MgZnO₂ [P3m1]; DFT-PBEsol; average volume per atom 12 Å^3/atom
HfTiVN₃ [P3m1]; RPBE; ΔH_f -1.5 eV per atom
Hf₃CN₂ [P3̄m1]; DFT (r2SCAN); electronic density of states near the Fermi level (within about 0.2 eV) 0.262 states/eV per atom
Ga₅Al₃N₈ [Cm]; HSE06@PBE; calculated lowest direct bandgap 3.990 eV
Si2GeN4 [P1]; DFT-PBEsol; frequency of the lowest Γ-point optical mode (negative values denote imaginary frequencies) 143.4 cm⁻¹; direction-averaged optical dielectric constant 4.600; long-wavelength refractive index n_∞ averaged over polarisation directions 2.145
Ag₂MgGeS₄ [Aem2]; DFT-PBEsol; m_e* 0.16 mₑ
Li₂AuF₅ [Cmcm]; PBE+D3(BJ); ΔH_f -1.9 eV per atom
MnCoFe₆ [Pmm2]; MACE-MPA-0 (machine-learned potential) (remark: without LO-TO splitting); highest Γ-point phonon frequency 171 cm⁻¹
Si₃GeSn₂ [Cm]; DFT-PBE; ΔH_f 0.1 eV per atom
Na₂FeCdAs₂ [P4̄m2], ferromagnetic (110) sheets with alternating magnetization; DFT-PBE; net spin moment 0.0 μB per atom
SnSiGe2 [Cm]; PBE0; calculated lowest direct bandgap 1.311 eV
Co3IrSi4 [R3]; DFT-PBEsol; average volume per atom 11 Å^3/atom
ε-InSe, (0001)-plane biaxial strain: +2%; PBE+D3(BJ); frequency of the lowest Γ-point optical mode (negative values denote imaginary frequencies) 21.14 cm⁻¹
AlB3Sb4 [P-43m]; B3PW91; calculated lowest direct bandgap 1.009 eV
Nb₂O₅ [Cmmm]; DFT-PBE; calculated VBM–CBM gap 1.5 eV [expt.: Nb2O5 (phase not stated): band gap = 3.4 eV (n-type)]
La₂RuAlO₆ [P4/mmm]; PET-OMat-S (machine-learned potential); bulk elastic modulus 190 GPa
CeCo2Ge2 [I4/mmm]; LDA (VWN); net spin moment 0.0 μB per atom
Na₂ZnSi₂O₆ [Fdd2], uniaxial strain ∥ [010]: +1.5%; DFT-PBE; strain-induced change in total energy 0.666 meV atom⁻¹; uniaxial normal stress (compression negative) 1.149 GPa
GeScInS₄ [R3m]; rVV10; ΔH_f -1.0 eV per atom
LaAgO₂ [R3̄m]; MACE-MPA-0 (machine-learned potential); ΔH_f -2.4 eV per atom
SnGe₉ [R3m]; GFN1-xTB (tight binding); Debye temperature from elastic wave velocities 271.3 K
SrCaRu2O6 [I-42m]; DFT-PBEsol; net spin moment 0.3 μB per atom
vacancy-ordered double perovskite Cs₂PtBr₆; PET-OMat-S (machine-learned potential); average volume per atom 38 Å^3/atom
Cs2RbBiF6 [Fm-3m]; DFT-PBE; frequency of the lowest Γ-point optical mode (negative values denote imaginary frequencies) -75.99 cm⁻¹